First-principles data

* RuO(CH2CHCHCH2)(ads) on Ru(0001): r²SCAN+rVV10//rev-vdW-DF2 (remark: the same calculation in rev-vdW-DF2 missed its lab check) formation energy relative to Ru(s), CH4(g), H2O(g) and H2(g) 3.60 eV
* Mo(N(CH3)2)(ads) on Mo(321): optB88-vdW//rev-vdW-DF2 (remark: the same calculation in rev-vdW-DF2 missed its lab check) formation energy relative to Mo(s), CH4(g), NH3(g) and H2(g) 0.83 eV